DFT results

InGa2Sb3 (I-4m2), (100) surface, 4.4 Å film; PET-OMat-S (machine-learned potential); surface energy: 0.34 J/m²
NiTiSi$_2$ (Pmn2$_1$, No. 31), (100) surface plane, slab thickness = 3.8 Å; DFT (PBE); surface energy: 1.44 J/m²
O3-sodium cobalt oxide, (11-20) surface plane, slab thickness = 8.8 Å; revPBE (remark: doubtful: it includes the strain energy of another functional's geometry); surface energy: 1.44 J/m²
stishovite (silica) (P4$_2$/mnm, No. 136), (001) surface plane, slab thickness = 4.0 Å; DFT (PBEsol); surface energy: 3.19 J/m² [measured: SiO2 (amorphous): mean surface energy 0.27 J/m² (surface enthalpy)]
ilmenite-type magnesium metagermanate, (11-20) surface plane, slab thickness = 7.4 Å; SevenNet-l3i5 (machine-learned potential); surface energy: 1.27 J/m²
Ir2P (Fm-3m), (111) surface, 9.7 Å film; PET-OMAD-S (machine-learned potential); surface energy: 2.30 J/m²
omega-phase titanium, (11-20) surface plane, slab thickness = 9.1 Å; DFT (PBE); surface energy: 2.03 J/m² [measured: Ti (phase not stated): mean surface energy 1.7 J/m² (high temperature, printed temperature unit doubtful)]
zinc-blende boron nitride, (110) surface plane, slab thickness = 5.1 Å; MS2 (remark: doubtful: it includes the strain energy of another functional's geometry); surface energy: 2.98 J/m²
Sn2SeTe (R-3m), (11-20) surface, 6.5 Å film; SevenNet-l3i5 (machine-learned potential); surface energy: 0.40 J/m²
Ni2CuZn3 (P4/mmm), (110) surface, 5.7 Å film; MACE-MPA-0 (machine-learned potential); surface energy: 1.36 J/m²
NaNO2 (Imm2), (110) surface, 12.1 Å film; r2SCAN meta-GGA; surface energy: 0.17 J/m²
GaAu (Pnma, No. 62), (010) surface plane, slab thickness = 3.7 Å; RPBE (remark: doubtful: it includes the strain energy of another functional's geometry); surface energy: 0.54 J/m²